When a (110) film of Mg3Zn2In (about 9 Å thick (on the ordered crystal's own axes), with Ag for the outermost Mg) is calculated with SG4 (remark: doubtful), the D(E) averaged from about 0.2 eV below to about 0.2 eV above EF is 0.424 states/eV per atom.

When the (010) surface of RbO2 [C2/c] (4.5 Å film) is calculated with r²SCAN, the D(E) averaged from about 0.2 eV below to about 0.2 eV above EF is 1.632 states/eV per atom.

When the (11-20) surface of VNbCSn [P-6m2] (7.9 Å film) is calculated with r²SCAN, the D(E) averaged from about 0.2 eV below to about 0.2 eV above EF is 0.716 states/eV per atom.

We ran vdW-DF3-opt2 on the (100) surface of Pd2Au6Al [C2/m] (14.1 Å film) and found that its D(E) averaged from about 0.2 eV below to about 0.2 eV above EF is 0.341 states/eV per atom.

We ran LDA on Hf5In(10-10) [P-62m] (t_film = 14.1 Å) and found that its D(E) averaged from about 0.2 eV below to about 0.2 eV above EF is 1.138 states/eV per atom.

We ran r²SCAN on the (11-20) surface of Ag2GaAl4 [R-3m] (6.0 Å film) and found that its D(E) averaged from about 0.2 eV below to about 0.2 eV above EF is 0.286 states/eV per atom.

When the (100) surface of Au2Zn2In [P4/mbm] (11.7 Å film) is calculated with rev-vdW-DF2, the D(E) averaged from about 0.2 eV below to about 0.2 eV above EF is 0.345 states/eV per atom.

When Ca2LaAg2Ge2 [R-3m] is calculated with GGA-PBEsol, the D(E) averaged from about 0.2 eV below to about 0.2 eV above EF is 0.383 states/eV per atom, the shear modulus (VRH average) is 35.04 GPa, the aggregate Young's modulus Y (VRH) is 84.54 GPa, the elastic stiffness c11 is 133.2 GPa, the elastic stiffness c12 is 43.48 GPa and the elastic stiffness c13 is 26.36 GPa.

We ran r2SCAN+SOC on Sc3IrRh2Sn3(10-10) [P-62m] (t_film = 19.2 Å) and found that its D(E) averaged from about 0.2 eV below to about 0.2 eV above EF is 0.640 states/eV per atom.

When the (010) surface of Mg2Si [Pnma] (8.3 Å film) is calculated with vdW-DF2, the D(E) averaged from about 0.2 eV below to about 0.2 eV above EF is 0.101 states/eV per atom.

We ran HSEsol on PdZrWSe6 [Cm] and found that its D(E) averaged from about 0.2 eV below to about 0.2 eV above EF is 0.148 states/eV per atom.

When L12 VCo3 is calculated with r²SCAN, the D(E) averaged from about 0.2 eV below to about 0.2 eV above EF is 0.639 states/eV per atom and the average vF is 3.116 10⁵ m/s.

When ErSF [P4/nmm] is calculated with GGA-PBEsol (remark: not the ground state), the D(E) averaged from about 0.2 eV below to about 0.2 eV above EF is 2.073 states/eV per atom, the spin polarization near the Fermi level is -93.52 % and the largest on-site spin moment is 2.734 μ_B.

We ran HSE on the (001) surface of Co4CuSe8 [F-43m] (4.9 Å film) and found that its D(E) averaged from about 0.2 eV below to about 0.2 eV above EF is 0.411 states/eV per atom.

When the (110) surface of PdAl [P213] (3.4 Å film) is calculated with GGA-PBEsol (remark: doubtful), the D(E) averaged from about 0.2 eV below to about 0.2 eV above EF is 0.591 states/eV per atom.

We ran r²SCAN on Co3Cu2Al8(110) [Cmmm] (t_film = 13.1 Å) and found that its D(E) averaged from about 0.2 eV below to about 0.2 eV above EF is 0.403 states/eV per atom.